DFT results

crystal	space group	system	functional	result	experiment
InSbSeTe2	R3m	-	PET-OMat-S+D3(BJ) (machine-learned potential)	softest optical mode frequency at q = 0 (negative if unstable) 45.89 cm-1	-
ZnSnO3	R32	-	MACE-MPA-0 (machine-learned potential)	softest optical mode frequency at q = 0 (negative if unstable) 85.55 cm-1	-
GaAl3N4	P-43m	(001) in-plane biaxial strain of +1.6%	PBEsol	softest optical mode frequency at q = 0 (negative if unstable) 240.9 cm-1; average ε∞ 4.947; directionally averaged long-wavelength refractive index 2.224; birefringence n∥ − n⊥ relative to the optic axis 0.002	-
InB2AlP4	Amm2	-1% [001] uniaxial strain	PBEsol	softest optical mode frequency at q = 0 (negative if unstable) 57.11 cm-1	-
InTe	P6_3/mmc	cell parameters taken from InSe	r²SCAN+D3(BJ)-ATM	softest optical mode frequency at q = 0 (negative if unstable) 25.75 cm-1	-
PtS	P42/mmc	-	PBEsol	softest optical mode frequency at q = 0 (negative if unstable) 105.8 cm-1	-
Ge7Sn	P3m1	(0001) in-plane biaxial strain of +1.5%	PBE	softest optical mode frequency at q = 0 (negative if unstable) 39.30 cm-1	-
PbBe3O4	P-62c	-	PBE	softest optical mode frequency at q = 0 (negative if unstable) 24.49 cm-1	-
In2GaAs3	Imm2	+6.75% shear strain between [001] and [100]	vdW-DF2	softest optical mode frequency at q = 0 (negative if unstable) 46.90 cm-1	-
MoSiC2	P3m1	+1.5% [0001] uniaxial strain	r²SCAN	softest optical mode frequency at q = 0 (negative if unstable) 164.8 cm-1	-
CdZn2O3	P6_3mc	+0.8% [0001] uniaxial strain	PBEsol	softest optical mode frequency at q = 0 (negative if unstable) 29.00 cm-1	-
chalcopyrite ZnSnAs2	I-42d	at 6 GPa	revPBE	softest optical mode frequency at q = 0 (negative if unstable) 38.05 cm-1	-
CaB2SnO6	R-3	at 6 GPa	PBEsol	softest optical mode frequency at q = 0 (negative if unstable) 158.7 cm-1; average ε∞ 3.340; directionally averaged long-wavelength refractive index 1.827; birefringence n∥ − n⊥ relative to the optic axis -0.141	CaB2SnO6 (nordenskioldine, R-3) at ambient pressure: size of the birefringence 0.118; CaB2SnO6 (nordenskiöldine, dolomite type, R-3) at ambient pressure: refractive index 1.778 (at 589 nm, in the basal plane, natural mineral)
Te-I	-	at 1.5 GPa	PBE+D4	softest optical mode frequency at q = 0 (negative if unstable) 82.23 cm-1	-
S	P3_121	-	vdW-DF-cx	softest optical mode frequency at q = 0 (negative if unstable) 138.1 cm-1	-
AlInO3	R-3	-	SevenNet-0 (machine-learned potential)	softest optical mode frequency at q = 0 (negative if unstable) 129.6 cm-1	-